{"formula": "wurtzite GaN", "case": "boron–tin defect pair (B_{Ga}–Sn_{Ga}), charge +1, C1 symmetry, local vibrational mode: the 6th highest of 7, in a phonon gap", "xc": "r2SCAN meta-GGA", "remark": "its lab check passed, but had no case like this", "¹¹B→¹⁰B isotope shift of the harmonic frequency for the defect's B atom [cm-1]": 4.3}
{"formula": "zinc blende ZnSe", "sg": "F-43m", "case": "lithium–lithium defect pair (Li_{Zn}–Li_{Zn}), charge 0, Cs symmetry, local vibrational mode: the 2nd highest of 4", "xc": "r2SCAN meta-GGA", "isotope shift of the harmonic wavenumber for ⁶Li in place of ⁷Li at both of the defect's Li [cm-1]": 32.2}
{"formula": "cubic Y₂O₃", "case": "silicon–hydrogen defect pair (Si_{Y}–Hᵢ), charge 0, C3 symmetry, local vibrational mode: the highest of 4, mainly a stretch of Si-H", "xc": "r2SCAN meta-GGA", "remark": "the structure may be metastable in r2SCAN", "harmonic frequency shift on replacing the defect's hydrogen with deuterium [cm-1]": -657.2, "harmonic isotopic frequency ratio ω_H/ω_D (D substituted for the H atom of the defect)": 1.390, "change in harmonic wavenumber when the defect's silicon-28 atom is replaced by silicon-30 [cm-1]": -2.5}
{"formula": "zincite (ZnO)", "case": "magnesium–silicon defect pair (Mg_{Zn}–Si_{Zn}), charge +2, Cs symmetry, local vibrational mode: the 2nd highest of 9 found about its light atoms", "xc": "r2SCAN meta-GGA", "remark": "its lab check passed, but had no case like this; further local modes may be missing", "change in harmonic wavenumber when the defect's silicon-28 atom is replaced by silicon-30 [cm-1]": -12.7}
{"formula": "c-BAs", "case": "silicon–hydrogen defect pair (Si_{As}–Hᵢ), charge 0, Cs symmetry, local vibrational mode: the highest of 9, mainly a stretch of B-H", "xc": "r2SCAN meta-GGA", "remark": "rough, as the stretch pulls hard on its neighbours", "harmonic frequency shift on replacing the defect's hydrogen with deuterium [cm-1]": -726.1, "harmonic isotopic frequency ratio ω_H/ω_D (D substituted for the H atom of the defect)": 1.387, "harmonic isotope shift for ¹¹B → ¹⁰B at a B atom 1.22 Å from the defect's H [cm-1]": 4.4}
{"formula": "Si-I", "case": "sulfur–carbon defect pair (S_{Si}–Cᵢ), charge +1, Cs symmetry, local vibrational mode: the highest of 2", "xc": "r2SCAN meta-GGA", "Δω_harm (³²S → ³⁴S, defect S atom) [cm-1]": -2.4, "harmonic isotopic shift Δν relative to ¹²C on ¹³C labeling of the defect's C atom [cm-1]": -26.8, "²⁸Si→³⁰Si isotope shift of the harmonic frequency for one Si atom 1.88 Å from the defect's C [cm-1]": -1.9}
{"formula": "wurtzite AlN", "case": "boron–vacancy defect pair (B_{Al}–V_{N}), charge +3, Cs symmetry, local vibrational mode: the 2nd highest of 2", "xc": "r2SCAN meta-GGA", "remark": "may lie within the host's longitudinal optical band", "¹¹B→¹⁰B isotope shift of the harmonic frequency for the defect's B atom [cm-1]": 26.4}
{"formula": "sapphire (Al₂O₃)", "case": "carbon–nitrogen defect pair (C_{O}–N_{O}), charge +2, C1 symmetry, local vibrational mode: the 2nd highest of 2", "xc": "r2SCAN meta-GGA", "remark": "its lab check passed, but had no case like this; may lie within the host's longitudinal optical band", "harmonic ¹⁴N → ¹⁵N isotope shift for the defect N atom [cm-1]": -12.8, "harmonic isotopic shift Δν relative to ¹²C on ¹³C labeling of the defect's C atom [cm-1]": -5.9, "¹⁶O → ¹⁸O isotope shift of the harmonic frequency for an O atom 1.53 Å from the defect C atom [cm-1]": -4.1}